* HfZr2TaS8, neutral V_Zr (site 1 of 2) in a sheet, 24-atom cell: GGA-PBE (remark: doubtful) DOS near E_F (about ±0.4 eV) 0.361 states/eV per atom
* Ti2IrNiGe2 [Pmn2_1, no. 31], (100) facet, 3.9 Å film: GGA-PBE surface energy σ 1.73 J m⁻²
* InGa3Al2N6 [P3m1, no. 156], neutral Li_i, 36-atom cell: PBE+D4 calculated largest energy gap near the Fermi level 1.061 eV, calculated E_LUMO − E_HOMO 0.000 eV
* Ga5As3Sb2 [Cm, no. 8], (010) facet, 8.4 Å film: SCAN ionization potential 4.94 eV
* SnGe [Pmma], (001) surface, 18.5 Å film, hydrogen-capped: DFT-LDA E_vac − E_F 4.45 eV
* Ga2AlAs2Sb [P3m1, no. 156]: r²SCAN unit-cell edge length a 4.121 Å, lattice parameter c 10.12 Å, mass density 4.888 g/cm³, average distance from each atom to its closest neighbor 2.485 Å, minimum interatomic distance 2.447 Å
* ZrNiSn [I-4m2, no. 119], Al_Sn, under -1% of biaxial strain in the (001) plane, 1 in 8: r2SCAN+rVV10 (remark: doubtful: it includes the strain energy of another functional's geometry) substitution energy 1.04 eV
* In4AlP5 [Cm], neutral P vacancy (site 1 of 5), 30-atom cell, from the pure elements: GGA-PBEsol formation energy 2.42 eV
* InGa2P3 [P63mc], neutral Ga-on-P antisite (next to 4 Ga), 36-atom cell: HSE (remark: doubtful: the moment doesn't fit the electron count, so bands are partly filled on this k-mesh) calculated largest energy gap near the Fermi level 0.526 eV, calculated E_LUMO − E_HOMO 0.000 eV, total spin moment m_s of the cell 1 Bohr magnetons, highest spin magnetic moment among all atomic sites 0.162 Bohr magnetons
* Pb2SSe [R-3m, no. 166], (11-20) facet, 6.4 Å film: DFT-LDA (remark: doubtful: it includes the strain energy of another functional's geometry) surface energy σ 0.79 J m⁻²
* ZnSnN2 [R3m], (11-20) surface, 6.8 Å film: GGA-PBE ionization potential 5.22 eV
* InGa3Se2S2 [P3m1]: PBE+D3(BJ) average volume per atom 24.2 Å³/atom